Calculated properties

Within r²SCAN, a neutral zirconium antisite on the hafnium site (ZrHf) in ordered Hf₀.₇₅Zr₀.₂₅NbN₂ (P6̄m2, No. 187) (32-atom host supercell, chemical potentials taken from the elemental phases) is found to have an energy of formation of -0.1 eV.